When Pnma Sb2Se3(100) on Pnma SrHfO3(001) is calculated with r2SCAN+rVV10 with HSE06 band edges, the VBO (Sb2Se3 − SrHfO3) is 2.09 eV and the CBO (Sb2Se3 − SrHfO3) is -2.31 eV.